Simulation summary

The (110) face of PtNiSi2 (P4mm, no. 99) (slab thickness = 6.9 Å) was studied in r2SCAN, where its average nearest-neighbor distance equals 2.350 Å, its film thickness measured between the outermost atomic centers equals 4.742 Å and its min. internuclear distance equals 2.304 Å.
Within PBEsol, RuPd (P4/mmm, no. 123) is found to have a bulk modulus B_0 of 273 GPa.